DFT results

Calculations on ZrO2 in the centrosymmetric, antipolar orthorhombic Pbca structure (film constrained in plane to the (001) net of the polar phase, biaxially strained by +1%, in its own energetically favored orientation) with DFT (r2SCAN) (remark: not checked against measurements) yield a minimum pseudocubic lattice parameter of 5.006 Å, an intermediate pseudo-cubic cell parameter of 5.123 Å and a longest edge of the pseudocubic cell of 5.339 Å.
With PBE0-D3(BJ)//ωB97X-D3(BJ), we obtain for the gas-phase dissociative ionization e⁻ + TiCp(OH) → TiCp⁺ + OH + 2 e⁻ (remark: not checked against measurements) a thermochemical threshold at 0 K of 10.86 eV.